DFT results

We ran r²SCAN on Zn₃Pd₄Si [Im3̄m, #229] and found that its heat of formation is -0.53 eV/atom.
When NaCs₂As [Cmcm, #63] is calculated with r2SCAN+rVV10, the compression modulus is 13 GPa.
When Al₂Au₂Ta₂C [P3̄m1, #164] is calculated with r²SCAN, the heat of formation is -0.44 eV/atom.
When MnV₄O₂₀As₃(001) surface [P4̄, #81] is calculated with r2SCAN+rVV10, the semilocal ionisation potential IP = E_vac − EV is 7.95 eV and the E_vac − E_CBM (semilocal DFT) is 6.78 eV.
We ran r²SCAN on the (10-11) surface of Cs4NaSnWO3F9 [R3m] and found that its surface energy per unit area is 0.31 J/m2.
When 3R-tantalum diselenide is calculated with r2SCAN+D4, the energy barrier for interlayer sliding is 1.30 meV/Å^2 and the interlayer sliding barrier (at the harder gap if there are two) is 1.30 meV/Å^2.
When SrTa2O6 [P4/m] is calculated with r²SCAN, the net magnetic moment μ is 0.00 Bohr magnetons per atom.
We ran HSE on irarsite (IrAsS) [P213] and found that its calculated bandgap energy is 2.45 eV.